r²SCAN predicts that Ca$_2$Pt$_3$InAl$_4$ (No. 115) has a volume of 19.6 Å³ per atom.

r2SCAN+rVV10 gives Ba2SnS4 (P21/c) a gap slope with pressure of 21.3 meV/GPa, a calculated gap slope with log volume of -0.81 eV, a calculated least direct gap slope with log volume of -0.81 eV and a hydrostatic bulk modulus of 38.2 GPa.

r²SCAN gives ScSnNbO6 (P42nm) an electrons per atom (filled shells, Sc 3d) of 1.1, a band centre from the valence band top (filled shells, Sc 3d) of -2.90 eV, an electrons per atom (filled shells, Sn 5s) of 0.6, a band centre from the valence band top (filled shells, Sn 5s) of -6.67 eV, an electrons per atom (filled shells, Sn 5p) of 0.8 and a band centre from the valence band top (filled shells, Sn 5p) of -4.25 eV.

r²SCAN gives PtScF$_6$ (No. 2) an electron density of states mass of 7.8 m_e, an effective density of conduction states at 300 K of 5.5e+20 per cm³, a distance to the next conduction band of its spin of 0.04 eV, a hole mass of 23 m_e, a hole density of states mass of 16 m_e and an effective density of valence states at 300 K of 1.5e+21 per cm³.

r2SCAN+rVV10 gives C$_{18}$H$_{48}$Si$_4$Sn (No. 146) a field gradient Vzz (Sn) of -2.03 ×10²¹ V/m² and a field gradient's asymmetry (Sn) of 0.00.

r2SCAN+rVV10 predicts that CaSn2Te3 (Immm) has a hole mass (along b) of 0.081 m_e, a hole mass (along a) of 0.19 m_e and a hole mass (along c) of 0.33 m_e.

r²SCAN gives ZrCuSi2 (I4/mmm) an energy of formation of -0.47 eV per atom.

r2SCAN+rVV10 predicts that Ba2SrSnN (P4/mmm) has a magnetisation of 0.060 T and a spin polarisation at Fermi level of -61 %.

r²SCAN predicts that Fe$_2$Al (No. 139) (remark: metallic, and in good metals electrons carry most of the heat) has a bulk over shear modulus of 2.08, a longitudinal sound speed of 6.29 km/s, a transverse sound speed of 3.40 km/s, a mean sound speed of 3.80 km/s, a Debye temperature of 488 K and a minimum lattice thermal conductivity of 1.4 W/(m K).

r²SCAN gives Mg2PaPuO8 (Cmmm) an electrons per atom (filled shells, Pa 6d) of 1.5, a band centre from the valence band top (filled shells, Pa 6d) of -3.44 eV, an electrons per atom (filled shells, Pa 5f) of 1.6, a band centre from the valence band top (filled shells, Pa 5f) of -1.90 eV, an electrons per atom (filled shells, Pu 6d) of 1.6 and a band centre from the valence band top (filled shells, Pu 6d) of -4.09 eV.

r²SCAN gives Ti$_6$VTe$_2$ (No. 189) an energy of formation of -0.33 eV per atom.

r2SCAN+U+rVV10 gives FeHfCl6 (C2/c) an electrons per atom (filled shells, Fe 3d) of 6.2, a band centre from the valence band top (filled shells, Fe 3d) of -3.49 eV, an electrons per atom (filled shells, Hf 5d) of 2.4, an electrons per atom (filled shells, Cl 3p) of 5.4 and a band centre from the valence band top (filled shells, Cl 3p) of -2.65 eV.